First-principles data

compound	space group	theory	result
triniobium octachloride	No. 164	r2SCAN+rVV10	maximum integrated spin magnetization within an atomic sphere 0.17 μB
AgTi5Sb3	No. 193	r²SCAN	resistivity × MFP, worst axis 37.9 ×10⁻¹⁶ Ω m²; current spin polarisation P -15 %